First-principles data

With r2SCAN, we obtain for the (1 1 0) facet of Fe<sub>4</sub>Co<sub>5</sub> intermetallic (I4/mmm, No. 139) an energy of oxygen adsorption with the regularized-restored SCAN (r²SCAN) functional of -0.863 eV. With the study of doping limits (r²SCAN, against HSE06's band edges), we obtain for lanthanum gold oxide (LaAuO<sub>2</sub>) (P6<sub>3</sub>/mmc, No. 194) an n-type doping limit below the CBM of 1.26 eV and a Fermi-level limit for hole doping, measured upward from the top of the valence band of 0.41 eV. Calculations on the (001) surface of Y5Si4 (Cmce) with r2SCAN yield a work function of 2.73 eV. Calculations on AlAsO<sub>3</sub> (aluminum arsenite) (R-3, No. 148) with HSE06 yield an enthalpy of formation of -2.19 eV per atom.